First-principles data

We ran PET-MAD-S 1.6 (machine-learned potential) on 8H-SiC (input structure in space group P63mc) and found that its bulk modulus is 205 GPa. In experiments on SiC (β (cubic), F-43m), the bulk modulus is 224 GPa.

When a two-dimensional structure of MoTe2 is calculated with PBE, the mean in-plane Young's modulus of the sheet is 76.49 N/m.

We ran HSE06 on AlB2N2As (Cm) and found that its computed band gap is 2.02 eV.

When ZnSiN2 (P3m1, no. 156) (ε_[0001] = -1%, uniaxial) is calculated with PBEsol, the mean transverse strain is 0.214 %.

When WReS2Te2 (P3m1, no. 156) is calculated with LDA, the density of states within about 0.2 eV of the Fermi level is 0.437 states/eV per atom.

We ran PBEsol on ScAl3B2N6 (P1, no. 1) and found that its volume is 9.2 Å³ per atom.

When cubic perovskite NaNbO3 is calculated with PBE (remark: doubtful: it includes the strain energy of another functional's geometry), the energy of formation is -2.49 eV per atom. Experimentally, NaNbO3 (rhombic, Pbcm) has a formation enthalpy of -1325 kJ/mol (298 K).

We ran PBE+U on PrFe4Co3O12 (Im-3, no. 204) and found that its lattice constant a is 7.497 Å.

We ran PBEsol on Ag5Au3Sb4 (Pmm2, no. 25) and found that its computed band gap is 0.00 eV.

We ran r2SCAN on rock-salt PbTe (Fm-3m, no. 225) (ε_[001] = -1.2%, uniaxial) and found that its lowest optical phonon at the zone centre (negative if imaginary) is 29.19 cm⁻¹.

When CrFeNi2P2 (P-62m) (+3% biaxial strain in the (0001) plane) is calculated with PET-OMat-S (machine-learned potential), the volume is 11.6 Å³ per atom.

When CoFe2Ni (Pmm2, no. 25) is calculated with EAM (force field), the shear modulus (Hill average) is 39.14 GPa, the Young's modulus (Hill average) is 107.8 GPa, the Poisson's ratio (Hill average) is 0.377, the longitudinal speed of sound in a polycrystal is 4.843 km/s, the transverse speed of sound in a polycrystal is 2.155 km/s and the elastic Debye temperature is 322.7 K.